Simulation summary

Compound & Symmetry & System & Method & Result & measured \\
\hline
VSn & R-3m & on the lattice of SiSn & r2SCAN meta-GGA & wavenumber of the lowest-lying optical phonon at the Brillouin zone centre (negative if imaginary) -104.1 cm^-1 & - \\
Al6Si5 & R-3c & -2.4% biaxial strain in the (0001) plane, other dimensions held & HSE06 hybrid DFT & wavenumber of the lowest-lying optical phonon at the Brillouin zone centre (negative if imaginary) 67.86 cm^-1 & - \\
rhombohedral InGa$_5$Sb$_6$ & R3 & - & PET-OMAD-S (machine-learned potential) & wavenumber of the lowest-lying optical phonon at the Brillouin zone centre (negative if imaginary) 36.51 cm^-1 & - \\
beta′-MoO3 & P21/c & +6.75% shear strain between [010] and [001] & r2SCAN meta-GGA & wavenumber of the lowest-lying optical phonon at the Brillouin zone centre (negative if imaginary) 52.74 cm^-1; direction-averaged optical dielectric constant 5.381; n$_∞$ (orientational average) 2.320 & unstrained MoO3 (Pnma): electronic permittivity = 5.7, refractive index = 2.3 \\
orthorhombic Y$_4$Se$_3$SCl$_4$ & Fmm2 & strained +1.5% in shear between [100] and [001] & HSE06+D3(BJ) & wavenumber of the lowest-lying optical phonon at the Brillouin zone centre (negative if imaginary) 59.87 cm^-1 & - \\
monoclinic Tl$_2$CdSnTe$_3$Se & Cm & - & DFT (PBEsol) & wavenumber of the lowest-lying optical phonon at the Brillouin zone centre (negative if imaginary) 17.19 cm^-1 & - \\
SnGe2SiSe8 & P-4 & - & PET-OMat-S (machine-learned potential) & wavenumber of the lowest-lying optical phonon at the Brillouin zone centre (negative if imaginary) 29.17 cm^-1; average lattice thermal conductivity at room temperature 1.348 W/mK; phonon thermal conductivity κ$_{ph}$ in the plane normal to c at room temperature 1.374 W/mK; κ$_L$,c(300 K) 1.296 W/mK; directionally averaged lattice thermal conductivity at room temperature without isotope scattering 1.365 W/mK & - \\
beta-SeO2 & Pmc21 & - & HSE06+D3(BJ) & wavenumber of the lowest-lying optical phonon at the Brillouin zone centre (negative if imaginary) 42.95 cm^-1 & - \\